## Cu5Ag2Ni [Pmmm, #47], Pt(Cu) center (next to 2 Ag and 10 Cu), 1-in-20 replacement
PBEsol results
DOS within ~0.4 eV of EF: 0.439 states/eV per atom